r2SCAN molecular dynamics run on hafnia, O primary knock-on atom (PKA), baddeleyite-type monoclinic phase with a < b < c and β = 99°, 192-atom cell, T = 0 K, one run, primary knock-on atom bonded to 3 Hf, launched with 22.6 eV at ~3° off [010] and 40° from head-on with a bonded neighbour, aimed to miss the O atom 2.5 Å ahead by 1.2 Å finished: final number of hafnium vacancies (V_Hf) = 0.00, final number of oxygen vacancies (V_O) = 1, number of surviving interstitials, off-site atoms and antisites = 2, number of atoms relocated to another lattice site of their own species = 1, final displacement of the primary knock-on atom = 3.8 angstrom